With vdW-DF3-opt2, we obtain for Zn₂Al [I4/mmm] a volume per atom of 16 Å3/atom.